Computed values

We ran LDA on cubic perovskite strontium titanium oxide (remark: doubtful) and found that its directionally averaged hole effective mass (harmonic mean) is 1.125 m₀.